Calculated properties

## RhNi5Co6 in Cmmm, orthorhombic
r²SCAN results
bulk modulus K: 215 GPa

## Y4ScMg in P4/mmm
r²SCAN results
450 nm reflectance: 54 %
550 nm reflectance: 49 %
633 nm reflectance: 51 %
650 nm reflectance: 50 %